C18H10I2N2 (space group P21/c) / rVV10 / lowest optical phonon frequency at Γ (imaginary shown as negative) 22.51 cm⁻¹
C8H18As2O4 (space group C2/m) / rVV10 / lowest optical phonon frequency at Γ (imaginary shown as negative) -89.97 cm⁻¹
CS2 (carbon bisulfide) (space group P42/mnm) / LDA / lowest optical phonon frequency at Γ (imaginary shown as negative) 54.85 cm⁻¹
cubic Laves phase PuRh2 / PET-OMat-S (machine-learned potential) / lowest optical phonon frequency at Γ (imaginary shown as negative) 46.86 cm⁻¹
Ca1 Cu6 La1 Y1 (space group P6/mmm) / PET-OMat-S (machine-learned potential) / lowest optical phonon frequency at Γ (imaginary shown as negative) 43.31 cm⁻¹
Ge1 Si1 Ti2 V2 (space group I4mm) / PET-OMat-S (machine-learned potential) / lowest optical phonon frequency at Γ (imaginary shown as negative) 137.4 cm⁻¹
Sr2Pt3LiSn4 (space group P-4m2) / PET-OMat-S (machine-learned potential) / lowest optical phonon frequency at Γ (imaginary shown as negative) 17.89 cm⁻¹
Hf1 Nb4 Ta3 (space group Cmmm) / MACE-MPA-0 (machine-learned potential) / lowest optical phonon frequency at Γ (imaginary shown as negative) 73.14 cm⁻¹
wurtzite cadmium monoxide (space group P63mc), -1% uniaxial deformation along [11-20] / PET-OMat-S (machine-learned potential) / lowest optical phonon frequency at Γ (imaginary shown as negative) 65.20 cm⁻¹
C6H21AlN3P (space group Cc) / rVV10 / lowest optical phonon frequency at Γ (imaginary shown as negative) 18.68 cm⁻¹
Ga1 Mn2 N1 Ni1 (space group P4/mmm) / PBEsol / lowest optical phonon frequency at Γ (imaginary shown as negative) 104.2 cm⁻¹
KIn3As2Se2 (space group P-4m2) / PBEsol / lowest optical phonon frequency at Γ (imaginary shown as negative) 25.17 cm⁻¹
Fe7 Pd2 (space group P-3m1) / EAM (force field) / lowest optical phonon frequency at Γ (imaginary shown as negative) 96.32 cm⁻¹
PdS (palladium monosulfide) (space group P63/mmc), (0001)-plane biaxial strain: -1% / PBEsol / lowest optical phonon frequency at Γ (imaginary shown as negative) 94.40 cm⁻¹
TiFePd2 (space group I4/mmm) / EAM (force field) / lowest optical phonon frequency at Γ (imaginary shown as negative) 136.6 cm⁻¹
Hf2TiPd4P4 (space group Pm) / PET-OMAD-S (machine-learned potential) / lowest optical phonon frequency at Γ (imaginary shown as negative) 81.89 cm⁻¹